Within HSE06+D3(BJ), NbSSe (P3m1) (on the lattice of MoSSe) is found to have a calculated band gap Eg of 0.00 eV.

Cu4I3Cl (P-43m) (-1.5% biaxial strain in the (001) plane, other dimensions held) was studied in LDA, where its calculated band gap Eg equals 0.82 eV.

Ba2PdNiSb2 (P-6m2) was studied in HSE, where its calculated band gap Eg equals 0.00 eV.

Within LDA, Ti4N5 (I4/m) is found to have a calculated band gap Eg of 0.00 eV.